Simulation summary

added Ca atom in a-Al2O3, charge +2, Fermi level at mid-gap, mean over cells' lowest sites / r2SCAN+rVV10 on r2SCAN geometries (remark: not checked against measurements; a learned potential made the glass; the glass settled further in some cells) / solution energy (against bulk Ca) -3.49 eV / solution energy (against a free Ca atom) -5.72 eV
added In atom in hydrogenated amorphous silicon carbide with 42% H (SiC:H), charge 0, mean over cells' lowest sites / HSE06 on r2SCAN geometries (remark: not checked against measurements; the glass is a bond-switching model) / solution energy (against a free In atom) -0.05 eV
amorphous organosilica (SiCOH) with a quarter of its siloxane linkages replaced by Si-CH2-Si (represented by Si32C16O48H32), one N2 molecule, at one cell's lowest site, centred 2.8 Å from the nearest atom of the undisturbed glass, closest contact N to H 2.88 Å / rev-vdW-DF2 on r2SCAN+rVV10 geometries (remark: not checked against measurements; the glass is a bond-switching model) / solution energy (from the free gas, negative if bound) -0.24 eV
borophosphosilicate glass (Si28B6P4O75, B:P:Si = 3:2:14), one HF molecule, at one cell's lowest site, centred 2.08 Å from the nearest atom of the undisturbed glass, closest contact H to O 1.31 Å / rev-vdW-DF2 on r2SCAN+rVV10 geometries (remark: not checked against measurements; the glass is a bond-switching model; for the intact gas, which may also react with the glass) / solution energy (from the free gas, negative if bound) -0.58 eV
added Li atom in a-Ti42C17N41, relaxed from the largest voids, mean over sites / r²SCAN (remark: not checked against measurements; a learned potential made the glass) / solution energy (against bulk Li) -1.13 eV
amorphous hydrogenated carbon (a-C:H) containing 36 at.% hydrogen (C96H54 model), one NO molecule, at one cell's lowest site, centred 2.57 Å from the nearest atom of the undisturbed glass, closest contact O to H 2.45 Å / PBE0-D3(BJ) on r2SCAN+rVV10 geometries (remark: not checked against measurements; the glass is a bond-switching model; the search can miss sites where the gas takes an electron or reacts) / solution energy (from the free gas, negative if bound) -0.28 eV
an extra La atom in amorphous Ta2N, relaxed from the largest voids, mean over sites / PBEsol on r2SCAN geometries (remark: not checked against measurements; a learned potential made the glass; the glass settled further at some sites) / solution energy (against bulk La) 0.61 eV
Ir (iridium) (No. 225), substitutional Al impurity (Al_Ir) / PBEsol on r2SCAN geometries (remark: not checked against measurements) / solution energy (against bulk Al) -1.55 eV
Al3Sc (scandium trialuminide) (No. 221), substitutional Fe impurity at the Al site (Fe_Al) / optB86b-vdW on r2SCAN geometries (remark: not checked against measurements) / solution energy (against bulk Fe and bulk Al) 0.43 eV
an extra Mo atom in hydrogenated amorphous silicon carbide (SiC:H) with 42% H, charge +1, Fermi level at mid-gap, mean over cells' lowest sites / r²SCAN (remark: not checked against measurements; the glass is a bond-switching model) / solution energy (against bulk Mo) 3.34 eV / solution energy (against a free Mo atom) -2.27 eV
NiAl (nickel monoaluminide) (No. 221), S in an interstitial position (S_i), most stable site, S taken from S2 gas / RPBE on rescaled r2SCAN geometries (remark: not checked against measurements) / solution energy (without zero-point energy) 3.36 eV / solution energy (with zero-point energy from r2SCAN) 3.41 eV
interstitial La in fluorinated silica glass (SiOF) containing 7% F, charge +1, Fermi level at mid-gap, mean over cells' lowest sites / r²SCAN (remark: not checked against measurements; the glass is a bond-switching model) / solution energy (against bulk La) -1.52 eV / solution energy (against a free La atom) -5.45 eV
added Ga atom in a-Si2N2O, charge 0, mean over cells' lowest sites / r²SCAN (remark: not checked against measurements; a learned potential made the glass; the guest binds to a flaw of the glass in some cells; an electronic state is unsure) / solution energy (against bulk Ga) 1.42 eV / solution energy (against a free Ga atom) -1.42 eV
added Mo atom in a-W2C, relaxed from the largest voids, mean over sites / RPBE on r2SCAN geometries (remark: not checked against measurements; a learned potential made the glass) / solution energy (against bulk Mo) 0.77 eV
Zr (zirconium) (No. 194), Ag in an interstitial position (Ag_i) / PBEsol on r2SCAN geometries (remark: not checked against measurements) / solution energy (against bulk Ag) 2.31 eV
RuSi (Pm-3m), interstitial O, most stable site, O next to 2 Si, O taken from H2O with release of H2 / r²SCAN (remark: not checked against measurements) / solution energy (without zero-point energy) 4.16 eV / solution energy (with zero-point energy) 3.93 eV